DFT results

Q: What does r2SCAN give for PaCoC2 (space group P4/nmm)?
A: The calculated Eg is 0.00 eV.

Task: estimate the G0W0 with spin-orbit coupling result for HfS3Sn (space group Cmc2_1).
Answer: calculated Eg 2.03 eV

Task: estimate the vdW-DF3-opt2 result for O8PdRe2 (space group C222_1).
Answer: calculated Eg 1.36 eV

Task: estimate the HSE06 result for BaCaInO6Sb (space group P2_1).
Answer: calculated Eg 3.44 eV

Q: What does HSE06 give for BaCu (space group P6_3/mmc)?
A: The calculated Eg is 0.00 eV.

Q: What does r²SCAN+U give for O4PbTl2V (space group P2_1/m)?
A: The calculated Eg is 1.00 eV.

Task: estimate the GW (G0W0@r²SCAN) result for Al3ErN4O3SiSr (space group P6_3mc) (remark: 4f levels left out).
Answer: calculated Eg 4.34 eV

Q: What does HSE06 give for mercuric selenide (HgSe) (space group Pnma)?
A: The calculated Eg is 1.70 eV.
Experimentally, HgSe (F-43m) has a band gap of 0.0 eV (zero-gap material).

Q: What does HSE06 give for Cu2S4TiZn (space group I-4)?
A: The calculated Eg is 1.81 eV.

Task: estimate the HSE06 result for CdInSbTe (space group R3m).
Answer: calculated Eg 0.73 eV

Q: What does HSE06 give for GeI2La2 (space group R-3m)?
A: The calculated Eg is 0.73 eV.

Q: What does HSE06 give for Cu4LaO8Rb (space group Pban)?
A: The calculated Eg is 2.26 eV.